Simulation summary

Compound & Case & Functional & Remark & Result \\
\hline
Ni3 adsorbed on single-layer 1T-PtSe$_{2}$ & lowest form found, unreacted with the surface & rev-vdW-DF2 & the same calculation in r2SCAN+rVV10 missed its lab check; rests on an intact structure that is metastable against reacting with the surface; the program warned about an electronic state & E$_{bind}$ per atom, free-atom reference (positive = stable) 3.16 eV \\
Nb_2 cluster on the clean m-HfO$_{2}$($\bar{1}$11) surface & lowest form found, unreacted with the surface & PBEsol & the same calculation in r2SCAN+rVV10 missed its lab check; the program warned about an electronic state & E$_{bind}$ per atom, free-atom reference (positive = stable) 4.73 eV \\
Bi2 cluster on freestanding monolayer MoS$_{2}$ with one in 16 top S atoms missing & lowest form found, unreacted with the surface & rev-vdW-DF2 & the same calculation in r2SCAN+rVV10 missed its lab check; the flat form isn't level & E$_{bind}$ per atom, free-atom reference (positive = stable) 2.24 eV \\
Sb_n cluster (n = 5) on silylated α-cristobalite SiO$_{2}$(101) (OSiMe3 coverage 2.4 nm⁻², OH coverage 2.4 nm⁻²) & lowest form found, unreacted with the surface & r2SCAN+rVV10 & this method missed its lab check; an atom lies within the surface & E$_{bind}$ per atom, free-atom reference (positive = stable) 2.25 eV; energy required to break up into separate 3- and 2-atom clusters on the surface 2.40 eV \\
a 2-atom Co cluster on bare IrO2(110) & lowest form found, unreacted with the surface & r2SCAN+rVV10 & this method missed its lab check; the thin slab distorts & E$_{bind}$ per atom, free-atom reference (positive = stable) 4.33 eV \\
a 4-atom Sb cluster on Ru(0001), with a full layer of H in fcc hollows & lowest form found, unreacted with the surface & RPBE & the same calculation in r2SCAN+rVV10 missed its lab check & E$_{bind}$ per atom, free-atom reference (positive = stable) 2.46 eV; energy required to break up into separate 2- and 2-atom clusters on the surface -0.40 eV \\
Ti_4 cluster on the bare buckled-dimer Si(100) surface in its p(2×2) cell & lowest form found, unreacted with the surface & HSE06+D3(BJ)//r2SCAN+rVV10 & the same calculation in r2SCAN+rVV10 missed its lab check; may include a change of the surface itself; an atom lies within the surface; a much lower form may have been missed; the flat form isn't level & E$_{bind}$ per atom, free-atom reference (positive = stable) 4.72 eV \\
2-atom Sn cluster on TiN(111) terminated by a complete O layer at the positions of the next N layer & lowest form found, unreacted with the surface & PBEsol & the same calculation in r2SCAN+rVV10 missed its lab check; the program warned about an electronic state; an idealized termination & E$_{bind}$ per atom, free-atom reference (positive = stable) 2.83 eV \\
Mn6 adsorbed on single-layer 1T-HfS$_{2}$ & lowest form found, unreacted with the surface & HSE06+D3(BJ)//r2SCAN+rVV10 & the same calculation in r2SCAN+rVV10 missed its lab check & E$_{bind}$ per atom, free-atom reference (positive = stable) 1.90 eV; energy required to break up into separate 4- and 2-atom clusters on the surface 0.28 eV \\
5-atom Sn cluster on bare C54-TiSi$_{2}$(001) & lowest form found, unreacted with the surface & PBEsol & the same calculation in r2SCAN+rVV10 missed its lab check; rests on an intact structure that is metastable against reacting with the surface; the program warned about an electronic state; the thin slab distorts; the surface is metastable, as it has a lower form & E$_{bind}$ per atom, free-atom reference (positive = stable) 4.14 eV \\
Pt_2 on clean InP(110) & lowest form found, including any reaction with the surface & HSE06+D3(BJ)//r2SCAN+rVV10 & the same calculation in r2SCAN+rVV10 missed its lab check; may include a change of the surface itself; an atom lies within the surface; it reacts with the surface, and a lower structure may well be missing & E$_{bind}$ per atom, free-atom reference (positive = stable) 5.39 eV \\